Relaxed structures from a DFT study of interstitial Cu at the In core of the 30° Shockley partial in InP (F-43m)

They can include metastable forms and reference structures, such as a clean host or a free molecule. Learned potentials proposed many of the starting structures, and made any amorphous part.

The defect in the perfect supercell (CuIn288P288), relaxed in r2SCAN:
577
Lattice="21.7031 -20.4618 0 21.7031 20.4618 0 0 0 16.707" pbc="T T T"
P 21.702 -17.903 0.001
In 24.113 -17.053 0.001
P 16.88 -14.491 0
P 24.111 -14.495 0
In 19.291 -13.639 0
In 26.52 -13.645 0.003
P 12.058 -11.081 0
P 19.29 -11.082 0
P 26.514 -11.086 0.001
In 14.469 -10.229 0
In 21.7 -10.23 0
In 28.917 -10.233 0.016
P 14.468 -7.672 0
P 21.702 -7.673 -0.001
In 9.647 -6.82 0
In 16.879 -6.82 0
In 24.11 -6.819 -0.001
In 31.347 -6.819 0.03
P 9.646 -4.262 0
P 16.88 -4.262 0
P 38.587 -4.257 0.004
In 4.824 -3.411 0
In 12.057 -3.411 0
In 19.291 -3.411 -0.001
In 33.756 -3.389 0.016
P 4.822 -0.853 0
P 12.057 -0.852 0
P 19.293 -0.854 0
P 33.76 -0.839 0.002
P 40.996 -0.849 0.001
In 0.003 0.002 0.001
In 7.234 -0.003 0.001
In 14.469 -0.004 0
In 21.703 -0.001 -0.001
In 28.935 0.004 -0.001
In 36.174 0.009 0.003
P 7.232 2.556 0.001
P 14.471 2.557 0.002
P 21.706 2.557 0
P 28.938 2.56 -0.001
P 36.172 2.563 0.001
In 9.644 3.401 0.003
In 16.885 3.4 0.003
In 24.117 3.41 0
In 31.349 3.415 0
In 38.584 3.415 0.001
P 9.642 5.963 0.004
P 16.891 5.959 0.01
P 24.118 5.968 0.001
P 31.35 5.971 0
In 12.056 6.797 0.02
In 19.303 6.814 0.004
In 26.529 6.822 0
In 33.761 6.824 0
P 12.065 9.36 0.032
P 19.304 9.372 0.01
P 26.529 9.379 0.001
In 14.471 10.23 -0.001
In 21.716 10.231 0.004
In 28.94 10.233 0
P 14.489 12.788 0.032
P 21.706 12.788 0.003
P 28.938 12.79 0
In 24.119 13.642 0.001
In 16.902 13.652 0.02
P 24.115 16.199 0
In 19.3 17.057 0.003
In 20.498 -17.05 2.089
P 20.496 -14.493 2.089
P 27.728 -14.496 2.09
In 15.675 -13.638 2.089
In 22.906 -13.641 2.089
P 15.674 -11.081 2.088
P 22.904 -11.084 2.089
P 30.139 -11.088 2.091
In 10.853 -10.229 2.089
In 18.084 -10.229 2.088
In 25.311 -10.231 2.091
P 10.851 -7.672 2.089
P 18.085 -7.672 2.088
P 25.323 -7.673 2.084
P 32.568 -7.682 2.094
In 13.263 -6.82 2.088
In 20.495 -6.82 2.087
In 27.732 -6.818 2.083
In 34.973 -6.809 2.111
P 6.029 -4.262 2.089
P 13.263 -4.262 2.088
P 20.497 -4.263 2.087
P 27.732 -4.262 2.083
P 34.969 -4.256 2.091
In 8.441 -3.411 2.089
In 15.674 -3.412 2.088
In 22.907 -3.41 2.087
In 30.142 -3.41 2.083
In 37.383 -3.401 2.094
P 1.206 -0.852 2.089
P 8.44 -0.853 2.089
P 15.675 -0.853 2.089
P 22.909 -0.853 2.087
P 30.145 -0.854 2.084
P 37.379 -0.847 2.09
In 3.618 0 2.089
In 10.851 -0.004 2.089
In 18.087 -0.005 2.089
In 25.319 0.002 2.087
In 32.552 0.01 2.091
In 39.792 0.005 2.09
P 3.616 2.557 2.089
P 10.852 2.555 2.09
P 18.09 2.554 2.091
P 25.322 2.558 2.087
P 32.554 2.564 2.089
P 39.789 2.561 2.089
In 6.027 3.407 2.09
In 13.265 3.399 2.093
In 20.501 3.406 2.089
In 27.733 3.412 2.088
In 34.966 3.416 2.089
P 13.269 5.959 2.1
P 20.504 5.965 2.092
P 27.734 5.969 2.088
P 34.966 5.972 2.089
In 8.434 6.814 2.094
In 15.679 6.816 2.091
In 22.915 6.819 2.09
In 30.145 6.824 2.088
P 15.677 9.378 2.084
P 22.915 9.377 2.091
P 30.144 9.38 2.088
In 10.844 10.222 2.111
In 18.092 10.229 2.091
In 25.326 10.232 2.09
P 18.097 12.787 2.101
P 25.322 12.789 2.089
In 20.509 13.644 2.094
In 27.734 13.642 2.089
P 20.5 16.2 2.09
In 22.913 17.053 2.09
P 21.703 -17.903 4.177
In 24.114 -17.052 4.177
P 16.88 -14.492 4.177
P 24.112 -14.494 4.177
In 19.291 -13.64 4.177
In 26.522 -13.643 4.178
P 12.057 -11.081 4.177
P 19.289 -11.082 4.177
P 26.522 -11.085 4.176
In 14.468 -10.229 4.177
In 21.699 -10.23 4.177
In 28.929 -10.231 4.177
P 14.468 -7.672 4.177
P 21.704 -7.673 4.175
P 28.937 -7.674 4.171
In 9.646 -6.82 4.177
In 16.879 -6.82 4.177
In 24.114 -6.819 4.173
In 31.343 -6.816 4.176
P 9.646 -4.262 4.177
P 16.88 -4.262 4.177
P 24.115 -4.263 4.174
P 31.35 -4.261 4.171
P 38.587 -4.26 4.178
In 4.825 -3.41 4.178
In 12.057 -3.412 4.177
In 19.291 -3.412 4.176
In 26.524 -3.408 4.173
In 33.758 -3.401 4.177
P 4.823 -0.853 4.178
P 12.058 -0.853 4.178
P 19.293 -0.855 4.177
P 26.527 -0.852 4.174
P 40.996 -0.85 4.178
P 33.761 -0.847 4.176
In 0.002 0.002 4.178
In 7.234 -0.002 4.178
In 14.47 -0.005 4.178
In 21.704 -0.002 4.176
In 28.937 0.001 4.173
In 36.172 0.007 4.178
P 7.233 2.556 4.178
P 14.472 2.554 4.18
P 21.706 2.556 4.177
P 28.939 2.558 4.175
P 36.172 2.562 4.177
In 9.644 3.405 4.178
In 16.883 3.406 4.177
In 24.117 3.41 4.176
In 31.348 3.416 4.177
In 38.584 3.414 4.177
P 9.645 5.965 4.178
P 16.884 5.966 4.178
P 24.119 5.967 4.177
P 31.349 5.972 4.177
In 12.056 6.812 4.184
In 19.297 6.818 4.178
In 26.53 6.822 4.177
In 33.761 6.824 4.177
P 12.062 9.372 4.185
P 19.296 9.376 4.178
P 26.53 9.379 4.178
In 14.472 10.23 4.174
In 21.709 10.231 4.178
In 28.941 10.233 4.177
P 14.477 12.787 4.185
P 21.709 12.788 4.181
P 28.938 12.79 4.178
In 16.888 13.646 4.184
In 24.121 13.642 4.179
P 24.116 16.199 4.178
In 19.297 17.056 4.178
In 20.497 -17.05 6.266
P 20.496 -14.493 6.266
P 27.729 -14.495 6.265
In 15.674 -13.639 6.266
In 22.906 -13.641 6.265
P 15.673 -11.082 6.265
P 22.905 -11.084 6.264
P 30.14 -11.086 6.262
In 10.853 -10.229 6.266
In 18.084 -10.23 6.265
In 25.314 -10.231 6.263
In 32.546 -10.23 6.26
P 10.852 -7.671 6.266
P 18.085 -7.672 6.264
P 25.318 -7.673 6.262
P 32.555 -7.673 6.26
In 13.263 -6.82 6.266
In 20.496 -6.821 6.263
In 27.726 -6.817 6.258
In 34.963 -6.812 6.26
P 6.029 -4.262 6.266
P 13.263 -4.262 6.266
P 20.497 -4.263 6.264
P 27.73 -4.261 6.261
P 34.967 -4.258 6.262
In 8.441 -3.411 6.266
In 15.674 -3.411 6.266
In 22.907 -3.41 6.262
In 30.139 -3.405 6.258
In 37.38 -3.403 6.264
P 1.206 -0.852 6.266
P 8.44 -0.853 6.266
P 15.675 -0.852 6.268
P 22.91 -0.853 6.264
P 30.143 -0.85 6.262
P 37.379 -0.848 6.265
In 3.618 0 6.266
In 10.851 -0.003 6.266
In 18.087 -0.004 6.264
In 25.32 0.001 6.262
In 32.553 0.008 6.263
In 39.791 0.004 6.265
P 3.616 2.558 6.266
P 10.852 2.556 6.266
P 18.089 2.554 6.264
P 25.322 2.558 6.264
P 32.555 2.563 6.264
P 39.789 2.56 6.266
In 6.027 3.408 6.265
In 13.264 3.404 6.267
In 20.501 3.407 6.265
In 27.733 3.412 6.263
In 34.966 3.415 6.265
P 13.266 5.963 6.269
P 20.503 5.965 6.265
P 27.734 5.969 6.265
P 34.966 5.971 6.266
In 8.435 6.817 6.264
In 15.677 6.815 6.264
In 22.914 6.82 6.265
In 30.144 6.824 6.265
P 15.68 9.375 6.259
P 22.914 9.377 6.264
P 30.145 9.381 6.266
In 18.093 10.231 6.264
In 25.326 10.232 6.265
P 18.092 12.788 6.269
P 25.321 12.789 6.268
In 20.505 13.644 6.267
In 27.733 13.642 6.267
P 20.5 16.2 6.266
In 22.912 17.053 6.266
In 28.925 -10.229 8.342
P 28.933 -7.672 8.348
In 24.109 -6.819 8.349
In 31.338 -6.813 8.339
P 31.347 -4.258 8.348
In 26.521 -3.406 8.348
In 33.755 -3.398 8.342
In 28.935 0.005 8.349
P 16.888 5.96 8.347
In 12.053 6.814 8.35
P 12.058 9.374 8.343
P 19.303 9.375 8.347
In 14.463 10.236 8.331
P 14.474 12.79 8.343
P 21.703 -17.903 8.354
In 24.114 -17.052 8.354
P 16.88 -14.492 8.354
P 24.112 -14.494 8.354
In 19.29 -13.64 8.354
In 26.522 -13.643 8.352
P 12.058 -11.081 8.354
P 19.289 -11.083 8.353
P 26.52 -11.085 8.351
In 14.469 -10.229 8.354
In 21.699 -10.23 8.352
P 14.469 -7.672 8.354
P 21.701 -7.673 8.352
In 9.647 -6.82 8.354
In 16.88 -6.82 8.353
P 9.646 -4.262 8.354
P 16.88 -4.262 8.354
P 24.113 -4.263 8.351
P 38.585 -4.259 8.352
In 4.824 -3.41 8.354
In 12.057 -3.41 8.354
In 19.291 -3.412 8.352
P 4.822 -0.853 8.354
P 12.057 -0.852 8.355
P 19.293 -0.854 8.353
P 26.526 -0.851 8.351
P 40.995 -0.85 8.354
P 33.76 -0.845 8.351
In 0.002 0.002 8.354
In 7.234 -0.002 8.354
In 14.468 -0.001 8.356
In 21.704 -0.002 8.352
In 36.173 0.006 8.352
P 7.233 2.557 8.354
P 14.469 2.56 8.358
P 21.706 2.556 8.353
P 28.938 2.561 8.352
P 36.172 2.561 8.354
In 9.644 3.405 8.352
In 16.885 3.401 8.352
In 24.117 3.41 8.352
In 31.348 3.416 8.352
In 38.584 3.413 8.354
P 9.644 5.966 8.352
P 24.118 5.967 8.353
P 31.35 5.972 8.354
In 19.3 6.816 8.353
In 26.529 6.821 8.353
In 33.761 6.824 8.354
P 26.529 9.379 8.354
In 21.714 10.231 8.352
In 28.94 10.233 8.354
P 21.702 12.788 8.358
P 28.938 12.79 8.355
In 16.885 13.649 8.35
In 24.116 13.642 8.356
P 24.114 16.199 8.355
In 19.296 17.056 8.352
In 20.497 -17.05 10.442
P 20.496 -14.493 10.442
P 27.729 -14.496 10.442
In 15.675 -13.638 10.442
In 22.906 -13.642 10.441
P 15.674 -11.082 10.442
P 22.904 -11.084 10.441
P 30.13 -11.087 10.434
In 10.853 -10.229 10.442
In 18.084 -10.23 10.442
In 25.311 -10.231 10.438
In 32.532 -10.238 10.406
P 10.852 -7.671 10.442
P 18.085 -7.672 10.442
P 25.314 -7.673 10.439
P 32.553 -7.671 10.439
In 13.264 -6.82 10.442
In 20.496 -6.82 10.441
In 27.719 -6.814 10.43
In 34.965 -6.795 10.406
P 6.029 -4.262 10.443
P 13.263 -4.262 10.442
P 20.497 -4.263 10.441
P 27.727 -4.259 10.437
P 34.965 -4.248 10.434
In 8.441 -3.41 10.442
In 15.675 -3.411 10.442
In 22.907 -3.41 10.44
In 30.133 -3.4 10.43
In 37.381 -3.402 10.436
P 1.205 -0.853 10.442
P 8.441 -0.851 10.442
P 15.675 -0.852 10.443
P 22.91 -0.853 10.441
P 30.142 -0.846 10.438
P 37.379 -0.849 10.442
In 3.617 -0.001 10.442
In 10.852 -0.001 10.443
In 18.088 -0.004 10.441
In 25.32 0.002 10.44
In 32.552 0.01 10.438
In 39.791 0.004 10.442
P 3.616 2.557 10.442
P 10.852 2.56 10.442
P 18.089 2.555 10.441
P 25.322 2.558 10.441
P 32.555 2.564 10.441
P 39.789 2.56 10.442
In 6.027 3.407 10.441
In 13.262 3.41 10.445
In 20.502 3.406 10.441
In 27.733 3.412 10.441
In 34.967 3.415 10.441
P 13.264 5.979 10.445
P 20.503 5.965 10.441
P 27.734 5.969 10.442
P 34.966 5.971 10.442
In 8.434 6.816 10.435
In 15.687 6.796 10.436
In 22.915 6.819 10.442
In 30.145 6.824 10.442
P 15.702 9.36 10.394
P 22.914 9.377 10.442
P 30.144 9.38 10.442
In 18.114 10.228 10.436
In 25.326 10.232 10.442
P 18.076 12.785 10.445
P 25.322 12.789 10.443
In 20.498 13.643 10.446
In 27.734 13.643 10.443
P 20.496 16.199 10.442
In 22.911 17.052 10.443
P 21.701 -17.906 12.53
In 24.112 -17.054 12.53
P 16.88 -14.491 12.53
P 24.111 -14.495 12.53
In 19.291 -13.64 12.53
In 26.52 -13.645 12.528
P 12.058 -11.081 12.531
P 19.29 -11.083 12.53
P 26.516 -11.085 12.527
In 14.469 -10.229 12.53
In 21.699 -10.23 12.53
In 28.918 -10.225 12.511
P 14.469 -7.672 12.53
P 21.701 -7.673 12.529
P 28.923 -7.671 12.523
In 9.647 -6.819 12.531
In 16.88 -6.82 12.53
In 24.11 -6.819 12.528
In 31.314 -6.795 12.509
P 9.646 -4.262 12.531
P 16.88 -4.262 12.53
P 24.113 -4.262 12.528
P 38.573 -4.267 12.531
P 31.343 -4.248 12.523
In 4.825 -3.409 12.531
In 12.058 -3.411 12.53
In 19.291 -3.412 12.529
In 26.52 -3.406 12.526
In 33.749 -3.393 12.511
P 4.824 -0.851 12.531
P 12.058 -0.851 12.531
P 19.293 -0.854 12.53
P 26.526 -0.85 12.528
P 40.992 -0.855 12.531
P 33.759 -0.842 12.527
In -0.001 -0.002 12.53
In 7.236 0.001 12.53
In 14.469 -0.002 12.53
In 21.704 -0.001 12.529
In 28.935 0.004 12.528
In 36.173 0.008 12.529
P 7.236 2.562 12.531
P 14.47 2.559 12.531
P 21.706 2.556 12.53
P 28.938 2.56 12.53
P 36.172 2.562 12.53
In 9.648 3.411 12.53
In 16.885 3.401 12.53
In 24.117 3.41 12.53
In 31.349 3.415 12.53
In 38.584 3.414 12.53
P 9.647 5.98 12.53
P 16.888 5.963 12.53
P 24.118 5.968 12.53
P 31.35 5.971 12.53
In 12.067 6.791 12.548
In 19.302 6.814 12.53
In 26.529 6.822 12.53
In 33.761 6.824 12.53
P 12.058 9.414 12.529
P 19.3 9.374 12.53
P 26.529 9.379 12.531
In 14.584 10.15 12.511
In 21.714 10.23 12.531
In 28.94 10.233 12.531
P 14.435 12.778 12.529
P 21.703 12.788 12.531
P 28.938 12.79 12.531
In 16.91 13.642 12.549
In 24.118 13.643 12.531
P 24.115 16.2 12.531
In 19.292 17.05 12.53
Cu 34.079 -8.751 13.08
In 20.499 -17.049 14.619
P 20.496 -14.492 14.619
P 27.721 -14.501 14.619
In 15.674 -13.639 14.619
In 22.907 -13.641 14.619
P 15.674 -11.082 14.619
P 22.905 -11.084 14.618
P 30.089 -11.101 14.615
In 10.853 -10.229 14.619
In 18.084 -10.23 14.619
In 25.313 -10.23 14.618
P 10.852 -7.672 14.619
P 18.085 -7.672 14.618
P 25.317 -7.673 14.617
P 32.57 -7.683 14.586
In 13.263 -6.82 14.619
In 20.495 -6.82 14.618
In 27.722 -6.814 14.615
P 6.029 -4.262 14.619
P 13.263 -4.262 14.619
P 20.497 -4.263 14.618
P 27.728 -4.26 14.616
P 34.965 -4.204 14.615
In 8.441 -3.41 14.619
In 15.674 -3.411 14.618
In 22.907 -3.409 14.617
In 30.134 -3.402 14.615
In 37.396 -3.39 14.624
P 1.204 -0.853 14.619
P 8.44 -0.851 14.619
P 15.675 -0.852 14.619
P 22.909 -0.852 14.618
P 30.143 -0.849 14.617
P 37.381 -0.839 14.619
In 3.617 -0.002 14.619
In 10.852 -0.002 14.619
In 18.087 -0.004 14.618
In 25.319 0.002 14.617
In 32.552 0.008 14.618
In 39.795 0.008 14.62
P 3.614 2.555 14.619
P 10.852 2.56 14.619
P 18.089 2.555 14.62
P 25.322 2.558 14.618
P 32.555 2.563 14.618
P 39.79 2.563 14.619
In 6.024 3.402 14.62
In 13.264 3.402 14.621
In 20.502 3.407 14.619
In 27.733 3.413 14.618
In 34.967 3.415 14.619
P 13.273 5.97 14.635
P 20.503 5.965 14.62
P 27.734 5.969 14.619
P 34.966 5.971 14.619
In 8.428 6.797 14.624
In 15.694 6.797 14.627
In 22.915 6.819 14.619
In 30.145 6.824 14.619
P 15.702 9.359 14.641
P 22.914 9.378 14.62
P 30.144 9.38 14.619
In 18.116 10.221 14.627
In 25.326 10.232 14.619
P 18.088 12.779 14.635
P 25.321 12.789 14.619
In 20.506 13.643 14.621
In 27.734 13.642 14.619
P 20.496 16.199 14.619
In 22.911 17.052 14.619
In 35.017 -6.722 14.707
In 10.777 10.151 14.707
P 28.943 -7.676 16.695
P 24.113 -4.262 16.705
P 31.355 -4.267 16.694
In 26.521 -3.406 16.705
P 26.526 -0.851 16.705
